Simulation summary

1. trigonal Sn₅Ge₂Si₅ (P3m1), neutral Si-on-Ge antisite defect (site 2 of 2), supercell of 36 atoms: r²SCAN+SOC electronic density of states near the Fermi level (within about 0.4 eV) 0.070 states/eV per atom
2. orthorhombic Rh₃AuZn₄ (Pmmm), Ni at the Au position, on 1 of 4 sublattice sites: r²SCAN+rVV10 electronic density of states near the Fermi level (within about 0.4 eV) 0.364 states/eV per atom
3. PdNiGa (P4/nmm), Fe substituting for Pd, 1 in 8: r2SCAN electronic density of states near the Fermi level (within about 0.4 eV) 0.549 states/eV per atom, spin polarization near the Fermi level -15.62 %, total spin moment m_s of the cell 3.858 μB, maximum atom-resolved spin moment 3.044 μB
4. Sn3SiGe4 (Cm), neutral Ge vacancy (site 8 of 8), 48-atom cell: r2SCAN (remark: doubtful: a label or description may not fit the structure that was computed) electronic density of states near the Fermi level (within about 0.4 eV) 0.154 states/eV per atom
5. Y2SiS (I41/amd), Cl substituting for S, 6.25% Cl: SOGGA11 electronic density of states near the Fermi level (within about 0.4 eV) 0.218 states/eV per atom
6. AlB2-type MoB₂, Nb at the Mo position, 5.56% Nb-doped: revTPSS electronic density of states near the Fermi level (within about 0.4 eV) 0.464 states/eV per atom
7. HfTi4C5 (C2/m): EV93 electronic density of states near the Fermi level (within about 0.4 eV) 0.152 states/eV per atom
8. ZrCoPt2 (I4/mmm): r²SCAN+rVV10 electronic density of states near the Fermi level (within about 0.4 eV) 0.465 states/eV per atom, spin polarization near the Fermi level -24.42 %, maximum atom-resolved spin moment 1.877 μB
9. Mg3Pt12Bi (P4/mmm), neutral Pt vacancy (site 5 of 5), 32-atom cell: mBEEF electronic density of states near the Fermi level (within about 0.4 eV) 0.634 states/eV per atom
10. hexagonal TaNiSi (P6̄2m), As at the Si position (next to 3 Ni and 6 Ta), 16.7% As-doped: PBEsol electronic density of states near the Fermi level (within about 0.4 eV) 0.701 states/eV per atom
11. tetragonal Pt₃AgZn₂ (P4/mmm), neutral Ag-on-Pt antisite defect (next to 4 Pt and 8 Zn), supercell of 24 atoms: r2SCAN electronic density of states near the Fermi level (within about 0.4 eV) 0.263 states/eV per atom
12. orthorhombic ZrTiMo₂Ge₂ (Pmn2₁): r2SCAN electronic density of states near the Fermi level (within about 0.4 eV) 0.482 states/eV per atom, mixing enthalpy with respect to Pnma ZrMoGe and Pnma TiMoGe 12.45 meV per atom